Computed values

Calculations on Al₄CaO₈Sr (space group F4̄3m) with r2SCAN+D3(BJ)-ATM yield an ε_s of 10.0.
With PBEsol, we obtain for BrCa₂Sb (space group R3̄m) (remark: doubtful) an ε_s of 17.0.
With r2SCAN, we obtain for Na2TiSe3 (space group Imm2) an ε_s of 6.8.
With PBEsol+D3(BJ), we obtain for Rb2SCl6 (space group Fm-3m) (+0.5% uniaxial strain along [111]) an ε_s of 8.1.